Simulation summary

We ran AM05 on Pt on the Pd site (9-fold site) in Pd₃Pb₂Te₂ in Pmmn (1 out of 12) and found that its DOS within ~0.4 eV of EF is 0.330 states/eV per atom.
When Nb₂Al in I4/mcm is calculated with WC, the DOS within ~0.4 eV of EF is 0.728 states/eV per atom.
When a sheet of Hf2TaS3Te3 is calculated with PBEsol, the DOS within ~0.4 eV of EF is 0.411 states/eV per atom.
We ran HSEsol on ZrTiAs in I4/mmm and found that its DOS within ~0.4 eV of EF is 0.419 states/eV per atom.
We ran r2SCAN on a neutral Sn-on-Ru antisite in Ti3Ru2Sn3 in P-62m (24-atom cell) and found that its DOS within ~0.4 eV of EF is 0.600 states/eV per atom.
When Cr on the Ir site in NbIr₃ in Pm3̄m (1 out of 24) is calculated with r2SCAN, the DOS within ~0.4 eV of EF is 0.397 states/eV per atom, the spin polarisation in the vicinity of the Fermi level is -1.87 %, the net spin magnetic moment per cell is 2.678 μ_B and the largest local spin magnetic moment μ_spin is 2.781 μ_B.
We ran r2SCAN on a neutral In monovacancy (site 1 of 2) in Co₃Ni₃In₂ in Amm2 (32-atom host supercell) and found that its DOS within ~0.4 eV of EF is 0.878 states/eV per atom, its spin polarisation in the vicinity of the Fermi level is -55.90 %, its net spin magnetic moment per cell is 26.46 μ_B and its largest local spin magnetic moment μ_spin is 2.013 μ_B.
We ran MS-PBEl on Sb on the Sn site (7-fold site) in Pd₂NiSn₄ in R3̄m (1 out of 16) and found that its DOS within ~0.4 eV of EF is 0.381 states/eV per atom.